* ZrTa2N4 (space group Cmcm): r²SCAN net moment 0.00 μB per atom
* Hf2CuGa3 (space group R-3m): r²SCAN net moment 0.00 μB per atom
* CuAlSeS (space group Cc): r²SCAN net moment 0.00 μB per atom
* WB4 (space group P63/mmc): r²SCAN net moment 0.00 μB per atom
* HfTi₂N (space group P6₃/mmc): r²SCAN net moment 0.00 μB per atom
* Ba2HgO2Cl2 (space group C2/m): optB86b-vdW net moment 0.00 μB per atom
* Cs₂Li₂TiO₄ (space group P1̄): r²SCAN net moment 0.00 μB per atom
* Ba₈Sr₇ZrO₄(O₂)₁₄ (space group P1): r²SCAN net moment 0.00 μB per atom
* Cs₃Hg₂MnCl₉ (space group P3̄m1): HSE06+D3 net moment 0.00 μB per atom
* Ir₃Ge₄ (space group Pnma): r²SCAN net moment 0.00 μB per atom
* Na₂C₂O₄ (space group P2₁/c): r²SCAN+rVV10 net moment 0.00 μB per atom
* La₂Mo₃O₁₂ (space group C2/c): r²SCAN+U net moment 0.00 μB per atom